We ran PET-OMAD-S (machine-learned potential) on ordered AlSb₀.₇₅As₀.₂₅ in P4̄3m and found that its G_VRH is 30.44 GPa, its polycrystalline Young's modulus (Hill) is 76.97 GPa, its highest zone-center phonon frequency of the computed cell is 348.7 cm-1, its mixing energy relative to AlAs and AlSb in the F4̄3m structure is 17.43 meV/atom, its VRH Poisson's ratio is 0.264 and its empirically estimated Vickers hardness is 4.596 GPa. We ran PET-MAD-S 1.6 (machine-learned potential) on Ta₂NbN₃ in P6̄m2 and found that its G_VRH is 220.9 GPa, its polycrystalline Young's modulus (Hill) is 523.0 GPa, its C11 is 548.4 GPa, its C12 is 144.8 GPa, its C13 is 95.32 GPa and its C33 is 723.5 GPa. We ran PET-MAD-S 1.6 (machine-learned potential) on SrAl₂Ga₂ in P3̄m1 and found that its G_VRH is 18.94 GPa, its polycrystalline Young's modulus (Hill) is 49.83 GPa, its C11 is 81.74 GPa, its C12 is 31.32 GPa, its C13 is 36.10 GPa and its C33 is 47.46 GPa. We ran PET-OMAD-S (machine-learned potential) on hexagonal delafossite ScCuO₂ and found that its G_VRH is 31.10 GPa, its polycrystalline Young's modulus (Hill) is 87.00 GPa, its C11 is 202.3 GPa, its C12 is 77.59 GPa, its C13 is 103.1 GPa and its C33 is 378.5 GPa. When HfMoSi in P3m1 is calculated with PET-MAD-S 1.6 (machine-learned potential), the G_VRH is 54.93 GPa, the polycrystalline Young's modulus (Hill) is 146.3 GPa, the C11 is 202.8 GPa, the C12 is 80.61 GPa, the C13 is 130.4 GPa and the C33 is 247.8 GPa. When HgAs₂O₆ in P3̄1m is calculated with PET-OMAD-S (machine-learned potential), the G_VRH is 42.41 GPa, the polycrystalline Young's modulus (Hill) is 114.9 GPa, the C11 is 287.0 GPa, the C12 is 138.8 GPa, the C13 is 72.79 GPa and the C33 is 146.6 GPa. When GaBAsSb in R3m is calculated with MACE-MPA-0 (machine-learned potential), the G_VRH is 36.16 GPa, the polycrystalline Young's modulus (Hill) is 92.92 GPa, the C11 is 127.8 GPa, the C12 is 50.01 GPa, the C13 is 39.67 GPa and the C33 is 133.5 GPa. When scheelite-type BaMoO₄ is calculated with PET-OMAD-S (machine-learned potential), the G_VRH is 23.93 GPa, the polycrystalline Young's modulus (Hill) is 63.34 GPa, the C11 is 91.90 GPa, the C12 is 53.73 GPa, the C13 is 42.76 GPa and the C33 is 79.51 GPa. As measured, PbF2 (Fm-3m) has a shear modulus of 22.97 GPa (fluorite, single crystal, 300 K, Hill average of single-crystal constants, ultrasonic pulse), a Young's modulus of 60.6 GPa (β), a C11 of 88.8 GPa (fluorite, single crystal), a C12 of 47.2 GPa (fluorite, single crystal), a C44 of 24.54 GPa (cubic, single crystal, 300 K) and a Poisson's ratio of 0.334 (fluorite, single crystal, 298 K, Hill average of single-crystal constants, resonance). When beta-PbF₂ is calculated with PBEsol, the G_VRH is 24.08 GPa, the polycrystalline Young's modulus (Hill) is 65.45 GPa, the C11 is 113.1 GPa, the C12 is 59.57 GPa, the C44 is 22.44 GPa and the VRH Poisson's ratio is 0.359. We ran PET-OMAD-S (machine-learned potential) on ordered YSb₀.₇₅P₀.₂₅ in Pm3̄m and found that its G_VRH is 38.83 GPa, its polycrystalline Young's modulus (Hill) is 97.06 GPa, its highest zone-center phonon frequency of the computed cell is 191.2 cm-1, its mixing energy relative to YSb and YP in the Fm3̄m structure is 75.58 meV/atom, its VRH Poisson's ratio is 0.250 and its polycrystalline P-wave velocity is 4.490 km s⁻¹. We ran PBEsol on BaAlGeH in P3m1 and found that its G_VRH is 40.10 GPa, its polycrystalline Young's modulus (Hill) is 95.25 GPa, its C11 is 129.8 GPa, its C12 is 29.78 GPa, its C13 is 25.76 GPa and its C33 is 62.81 GPa. When B₂NP in P3m1 is calculated with PBEsol, the G_VRH is 191.3 GPa, the polycrystalline Young's modulus (Hill) is 446.0 GPa, the C11 is 461.8 GPa, the C12 is 91.23 GPa, the C13 is 62.37 GPa and the C33 is 664.9 GPa. Experiment gives C (diamond, Fd-3m) a shear modulus of 535.7 GPa (298 K, isotropic average) and a Young's modulus of 1200 GPa (approximate value). We ran PBEsol on lonsdaleite (C) and found that its G_VRH is 532.8 GPa, its polycrystalline Young's modulus (Hill) is 1147 GPa, its C11 is 1217 GPa, its C12 is 108.0 GPa and its C13 is 19.04 GPa. When CsAu in Pm3̄m ((110) in-plane biaxial strain of +0.8%) is calculated with PBEsol, the G_VRH is 8.00 GPa, the polycrystalline Young's modulus (Hill) is 20.24 GPa, the strain energy Es is 0.330 meV/atom, the average in-plane stress (σxx + σyy)/2 (tensile > 0) is 0.197 GPa and the VRH Poisson's ratio is 0.265. We ran PET-OMAD-S (machine-learned potential) on Sc₂InN₃ in I4/mmm and found that its G_VRH is 122.3 GPa, its polycrystalline Young's modulus (Hill) is 302.4 GPa, its C11 is 381.7 GPa, its C12 is 80.83 GPa, its C13 is 120.3 GPa and its C33 is 312.7 GPa. When Rh2CuAl in Pmm2 is calculated with MACE-MPA-0 (machine-learned potential), the G_VRH is 72.36 GPa, the polycrystalline Young's modulus (Hill) is 191.8 GPa, the VRH Poisson's ratio is 0.325, the polycrystalline P-wave velocity is 5.554 km s⁻¹, the shear sound speed (polycrystalline) is 2.827 km s⁻¹ and the Debye characteristic temperature from elastic data is 395.3 K.